Within PBEsol, tetragonal Li1 Ni3 (I4/mmm) is found to have a crystallographic density Dx of 7.321 g/cc, a ⟨dNN⟩ of 2.434 Å, a unit-cell parameter a of 3.474 Å, a unit cell dimension c of 13.76 Å and an average nearest-neighbor distance at the 12-coordinate Li site of 2.449 Å.

orthorhombic Au2 In1 Sm2 (Cmmm) was studied in PBEsol, where its crystallographic density Dx equals 10.89 g/cc, its ⟨dNN⟩ equals 2.918 Å, its unit-cell parameter a equals 4.454 Å, its b lattice parameter equals 14.88 Å, its unit cell dimension c equals 3.724 Å and its average nearest-neighbor distance at the 2-coordinate Au site equals 2.792 Å.

Within r2SCAN, Cu3Au-type Ni3Sn (+1.2% uniaxial strain along [001]) is found to have a crystallographic density Dx of 9.695 g/cc, a ⟨dNN⟩ of 2.600 Å, a shortest center-to-vertex distance in the Sn coordination polyhedron of 2.600 Å, a longest Sn–X distance (X = first-shell neighbor) of 2.621 Å and a strain averaged over the two transverse directions of -0.409 %.

vacancy-ordered double perovskite rubidium hexabromopalladate was studied in rev-vdW-DF2, where its crystallographic density Dx equals 4.540 g/cc, its ⟨dNN⟩ equals 2.757 Å, its unit-cell parameter a equals 10.35 Å and its average nearest-neighbor distance at the 6-coordinate Rb site equals 3.659 Å. Measurements on Rb2PdBr6 (Fm-3m) find a = 10.38 Å.

Within r2SCAN, hexagonal As1 Sc6 Sn2 (P-62m) is found to have a crystallographic density Dx of 4.818 g/cc, a ⟨dNN⟩ of 2.883 Å, a unit-cell parameter a of 7.722 Å, a unit cell dimension c of 3.885 Å and an average distance from the Sc site to its first coordination shell of 3.184 Å.

Within r2SCAN, cubic Cu4 In1 Zr1 (F-43m) is found to have a crystallographic density Dx of 8.729 g/cc, a ⟨dNN⟩ of 2.630 Å, a unit-cell parameter a of 7.049 Å and an average nearest-neighbor distance at the 16-coordinate In site of 2.955 Å.

Within rev-vdW-DF2, hexagonal Hf1 S1 Se1 (P63mc) is found to have a crystallographic density Dx of 6.862 g/cc, a ⟨dNN⟩ of 2.604 Å, a unit-cell parameter a of 3.581 Å, a unit cell dimension c of 12.62 Å and an average nearest-neighbor distance at the 6-coordinate Hf site of 2.628 Å.

Within r2SCAN+D3(BJ), monoclinic In1 Nb1 S3 (P21/m) is found to have a crystallographic density Dx of 5.153 g/cc, a ⟨dNN⟩ of 2.622 Å, a unit-cell parameter a of 7.717 Å, a b lattice parameter of 3.352 Å, a unit cell dimension c of 8.104 Å and a lattice parameter β (conventional cell) of 110.9 °.

trigonal LaAlO3 (LAO) (P3m1) was studied in r2SCAN, where its crystallographic density Dx equals 5.270 g/cc, its ⟨dNN⟩ equals 2.028 Å, its unit-cell parameter a equals 3.507 Å, its unit cell dimension c equals 6.327 Å and its average nearest-neighbor distance at the 4-coordinate Al site equals 1.963 Å. When LaAlO3 (perovskite, R-3c) is measured, the density is 6.532 g/cm³ (from unit-cell volume).

cubic SrMn7O12 (-1% biaxial strain in the (001) plane) was studied in r2SCAN, where its crystallographic density Dx equals 5.497 g/cc, its ⟨dNN⟩ equals 1.968 Å, its shortest center-to-vertex distance in the Sr coordination polyhedron equals 2.642 Å, its longest Sr–X distance (X = first-shell neighbor) equals 2.679 Å and its ε⊥ (normal to the (001) plane) equals 0.931 %.

Within PBEsol, rhombohedral Ca3 O9 Sc4 (R3) is found to have a crystallographic density Dx of 3.601 g/cc, a ⟨dNN⟩ of 2.101 Å, a unit-cell parameter a of 5.506 Å, a unit cell dimension c of 23.40 Å and an average distance from the Ca site to its first coordination shell of 2.378 Å.

Within r2SCAN, cubic Al1 Cu1 Pt1 Sc1 (F-43m) is found to have a crystallographic density Dx of 8.928 g/cc, a ⟨dNN⟩ of 2.713 Å, a unit-cell parameter a of 6.265 Å and an average nearest-neighbor distance at the 8-coordinate Al site of 2.713 Å.

rhombohedral CTe2 (carbon ditelluride) (R-3m) was studied in HSE06+D3, where its crystallographic density Dx equals 3.679 g/cc, its ⟨dNN⟩ equals 1.891 Å, its unit-cell parameter a equals 7.284 Å, its unit cell dimension c equals 7.874 Å and its average distance from the Te site to its first coordination shell equals 1.891 Å.

Within r2SCAN, hexagonal Ca1 Rh3 Sn2 (P6/mmm) is found to have a crystallographic density Dx of 8.227 g/cc, a ⟨dNN⟩ of 2.748 Å, a unit-cell parameter a of 5.819 Å, a unit cell dimension c of 4.035 Å and an average nearest-neighbor distance at the 6-coordinate Sn site of 2.625 Å.

Heusler FeCo2Ge (+1% biaxial strain in the (001) plane) was studied in PBEsol, where its crystallographic density Dx equals 9.029 g/cc, its ⟨dNN⟩ equals 2.451 Å, its shortest center-to-vertex distance in the Co coordination polyhedron equals 2.451 Å, its longest Co–X distance (X = first-shell neighbor) equals 2.451 Å and its ε⊥ (normal to the (001) plane) equals -1.430 %.

Within PBEsol, MoMnIrGe (F-43m) (-1% uniaxial strain along [001]) (remark: doubtful) is found to have a crystallographic density Dx of 12.67 g/cc, a ⟨dNN⟩ of 2.606 Å, a shortest center-to-vertex distance in the Ir coordination polyhedron of 2.606 Å, a longest Ir–X distance (X = first-shell neighbor) of 2.606 Å and a strain averaged over the two transverse directions of 0.367 %.

Mg3Pb3Se2Te4 (P3m1) was studied in PBEsol, where its crystallographic density Dx equals 5.297 g/cc, its ⟨dNN⟩ equals 2.822 Å, its unit-cell parameter a equals 4.434 Å, its unit cell dimension c equals 25.09 Å and its average nearest-neighbor distance at the 4-coordinate Pb site equals 3.096 Å.

Cu2ZnGeSe4 (C2) was studied in r2SCAN, where its crystallographic density Dx equals 5.536 g/cc and its ⟨dNN⟩ equals 2.406 Å. As measured, Cu2ZnGeSe4 (tetragonal) has a density of 5.5 g/cm³.

tetragonal Hf1 Se6 Sn1 Sr2 (P4mm) was studied in r2SCAN, where its crystallographic density Dx equals 5.352 g/cc, its ⟨dNN⟩ equals 2.729 Å, its unit-cell parameter a equals 5.206 Å, its unit cell dimension c equals 10.83 Å and its average nearest-neighbor distance at the 2-coordinate Se site equals 2.657 Å.

Within r2SCAN, orthorhombic C1 Mo1 Ti2 (Cmcm) is found to have a crystallographic density Dx of 6.424 g/cc, a ⟨dNN⟩ of 2.238 Å, a unit-cell parameter a of 3.036 Å, a b lattice parameter of 10.09 Å, a unit cell dimension c of 6.873 Å and an average nearest-neighbor distance at the 2-coordinate Ti site of 2.305 Å.

Within HSE06+D3, monoclinic Br6 Sn1 Ti1 (C2/m) is found to have a crystallographic density Dx of 4.176 g/cc, a ⟨dNN⟩ of 2.554 Å, a unit-cell parameter a of 6.818 Å, a b lattice parameter of 11.68 Å, a unit cell dimension c of 6.736 Å and a lattice parameter β (conventional cell) of 106.7 °.

Within r2SCAN, tetragonal Ge1 Ir2 P1 Y1 (I4mm) is found to have a crystallographic density Dx of 11.60 g/cc, a ⟨dNN⟩ of 2.509 Å, a unit-cell parameter a of 4.041 Å, a unit cell dimension c of 10.11 Å and an average nearest-neighbor distance at the 4-coordinate Ir site of 2.427 Å.

NbTaW4CN5 (Pm) was studied in r2SCAN, where its crystallographic density Dx equals 14.50 g/cc, its ⟨dNN⟩ equals 2.184 Å, its unit-cell parameter a equals 5.021 Å, its b lattice parameter equals 2.904 Å, its unit cell dimension c equals 8.573 Å and its lattice parameter β (conventional cell) equals 90.08 °.

Within r2SCAN+rVV10, trigonal In2 O5 Sn2 (P-3m1) is found to have a crystallographic density Dx of 6.970 g/cc, a ⟨dNN⟩ of 2.306 Å, a unit-cell parameter a of 3.387 Å, a unit cell dimension c of 13.12 Å and an average nearest-neighbor distance at the 6-coordinate Sn site of 2.515 Å.